When tetragonal Nb4NiBi2 [I4/mcm] is calculated with r2SCAN, the unscreened free-electron (Drude) plasma energy is 2.73 eV, the smallest principal Drude plasma energy ħω_p is 2.11 eV, the energy of the lowest-lying plasmon is 18.70 eV, the opaque-surface solar absorptance α_sol is 44 %, the luminous transmittance of a 10 nm thick film is 19 % and the width of the hyperbolic region is 0.00 eV. We ran r2SCAN on SrLaPd2P2 [P63/mmc] and found that its unscreened free-electron (Drude) plasma energy is 3.72 eV, its smallest principal Drude plasma energy ħω_p is 0.49 eV, its energy of the lowest-lying plasmon is 13.70 eV, its opaque-surface solar absorptance α_sol is 55 %, its luminous transmittance of a 10 nm thick film is 37 % and its width of the hyperbolic region is 0.37 eV. When monoclinic La8IrAl2 [C2/m] is calculated with r2SCAN, the unscreened free-electron (Drude) plasma energy is 2.44 eV, the smallest principal Drude plasma energy ħω_p is 2.09 eV, the energy of the lowest-lying plasmon is 11.35 eV, the localised surface plasmon Q factor (−ε1/ε2) for 633 nm light is 0.22, the opaque-surface solar absorptance α_sol is 37 % and the luminous transmittance of a 10 nm thick film is 19 %. When orthorhombic V2Co3Rh3 [Pmmm] is calculated with r2SCAN, the unscreened free-electron (Drude) plasma energy is 4.08 eV, the smallest principal Drude plasma energy ħω_p is 3.82 eV, the energy of the lowest-lying plasmon is 10.71 eV, the localised surface plasmon Q factor (−ε1/ε2) for 633 nm light is 0.07, the opaque-surface solar absorptance α_sol is 33 % and the luminous transmittance of a 10 nm thick film is 8 %. When monoclinic Sc6SiAs2Te3 [C2/m] is calculated with r2SCAN, the unscreened free-electron (Drude) plasma energy is 3.45 eV, the smallest principal Drude plasma energy ħω_p is 2.60 eV, the energy of the lowest-lying plasmon is 16.75 eV, the opaque-surface solar absorptance α_sol is 61 %, the luminous transmittance of a 10 nm thick film is 39 % and the width of the hyperbolic region is 0.16 eV. When hexagonal Hf3Rh2Sn3 [P-62m] is calculated with r2SCAN, the unscreened free-electron (Drude) plasma energy is 3.45 eV, the smallest principal Drude plasma energy ħω_p is 2.99 eV, the energy of the lowest-lying plasmon is 16.26 eV, the localised surface plasmon Q factor (−ε1/ε2) for 633 nm light is 0.04, the opaque-surface solar absorptance α_sol is 41 % and the luminous transmittance of a 10 nm thick film is 23 %. We ran r2SCAN on orthorhombic Au2GeBi [Pmmn] and found that its unscreened free-electron (Drude) plasma energy is 6.48 eV, its smallest principal Drude plasma energy ħω_p is 6.03 eV, its energy of the lowest-lying plasmon is 11.63 eV, its localised surface plasmon Q factor (−ε1/ε2) for 633 nm light is 0.73, its opaque-surface solar absorptance α_sol is 25 % and its luminous transmittance of a 10 nm thick film is 22 %. We ran r2SCAN on tetragonal SrAu2Ge2 [I4/mmm] and found that its unscreened free-electron (Drude) plasma energy is 5.79 eV, its smallest principal Drude plasma energy ħω_p is 5.17 eV, its energy of the lowest-lying plasmon is 13.95 eV, its opaque-surface solar absorptance α_sol is 43 %, its luminous transmittance of a 10 nm thick film is 29 % and its width of the hyperbolic region is 0.00 eV.